Simulation summary

Q: What does MACE-MPA-0 (machine-learned potential) give for V_B× (next to 2 B, 3 Fe and 4 Ni) in NiFeB₂ (Pmn2₁) (relative to the pure elements, supercell of 32 atoms)?
A: The E_form is 0.47 eV.

Q: What does HSEsol give for N_O (site 10 of 12) in Mo₃WO₁₂ (Pm) (x_N = 8.33%) (remark: doubtful: the step to a band edge, which was taken from another method's bands, may not hold here)?
A: The theoretical maximum bandgap in the neighbourhood of the Fermi energy is 0.668 eV and the theoretical occupied-unoccupied gap is 0.668 eV.

Task: estimate the PBE+D3(BJ) result for TiWS₂Se₂ (Cm).
Answer: volume 18.9 Å3/atom

Task: estimate the MACE-MPA-0 (machine-learned potential) result for Bh PtCo (P-6m2).
Answer: G_VRH 93.85 GPa, E_Hill 248.0 GPa, elastic constant C11 390.5 GPa, elastic constant C12 191.3 GPa, elastic constant C13 142.4 GPa and elastic constant C33 357.2 GPa
When PtCo (phase not stated) is measured, the Young's modulus is 196.13 GPa (tempered after quenching, partly ordered).

Q: What does DFT (r2SCAN) give for Ta₂HfC₃(010) (Immm) (film 9.0 angstroms in thickness)?
A: The surface formation energy is 1.66 J/m^2.

Q: What does r2SCAN+D3(BJ) give for a 2D sheet of Bi₂TeSSe (remark: doubtful: it includes the strain energy of another functional's geometry)?
A: The formation enthalpy is -0.30 eV/atom.

Q: What does DFT (PBEsol) give for V_Zr× in ZrHf (R-3m) (Zr-rich case, periodic cell with 32 atoms)?
A: The E_form is 2.18 eV.

Q: What does DFT (r2SCAN) give for As_Se (site 1 of 2) in Cd₃S₂Se (P3m1) (1/6 substitution)?
A: The substitutional energy is 2.16 eV.